Calculated properties

Co3O4 (Fd-3m), ε_[001] = -1.5%, uniaxial by PET-MAD-S 1.6 (machine-learned potential) → energy relative to the unstrained structure 0.439 meV/atom, uniaxial stress (+ tensile, − compressive) -1.055 GPa
GaSb, ε_[001] = -0.8%, uniaxial by DFT (LDA) → energy relative to the unstrained structure 0.388 meV/atom, uniaxial stress (+ tensile, − compressive) -0.493 GPa
Li4Cl3Br (Cmmm), ε_[100] = -2%, uniaxial by PET-OMAD-S (machine-learned potential) → energy relative to the unstrained structure 1.226 meV/atom, uniaxial stress (+ tensile, − compressive) -1.170 GPa
TiSrO3 (Imma), ε_[100] = -0.5%, uniaxial by DFT-PBEsol → energy relative to the unstrained structure 0.324 meV/atom, uniaxial stress (+ tensile, − compressive) -1.397 GPa
w-BN, +1.2% (0001) biaxial strain by PET-OMAD-S (machine-learned potential) → energy relative to the unstrained structure 5.338 meV/atom, average in-plane normal stress (+ tensile, − compressive) 11.79 GPa
cubic perovskite CsCdF3 (Pm-3m), +2% biaxial strain in the (001) plane, other dimensions held by DFT-PBEsol (remark: doubtful) → energy relative to the unstrained structure 5.218 meV/atom
Na5Cl3I2 (C2/m), -0.5% (001) biaxial strain by DFT-PBE → energy relative to the unstrained structure 0.283 meV/atom, average in-plane normal stress (+ tensile, − compressive) -0.183 GPa
GaScMgO4 (R3m), under uniaxial strain of +1% in the [0001] direction, other dimensions fixed by DFT-PBEsol → energy relative to the unstrained structure 0.680 meV/atom, uniaxial stress (+ tensile, − compressive) 2.349 GPa
Sn2Co3Mn3 (P4mm), ε_[100] = +0.75%, uniaxial by SevenNet-l3i5 (machine-learned potential) (remark: not the ground state) → energy relative to the unstrained structure 0.199 meV/atom, uniaxial stress (+ tensile, − compressive) 0.513 GPa
Fe2RhCo (Cmcm), -1.5% biaxial strain in the (001) plane by PET-OMat-S (machine-learned potential) → energy relative to the unstrained structure 5.806 meV/atom, average in-plane normal stress (+ tensile, − compressive) -5.053 GPa
TiO2 (P6222), -4.5% biaxial strain in the (11-20) plane by GFN1-xTB (tight binding) → energy relative to the unstrained structure 16.79 meV/atom, average in-plane normal stress (+ tensile, − compressive) -3.388 GPa
51R-SiC, -0.8% (0001) biaxial strain by Tersoff (force field) → energy relative to the unstrained structure 2.486 meV/atom, average in-plane normal stress (+ tensile, − compressive) -4.884 GPa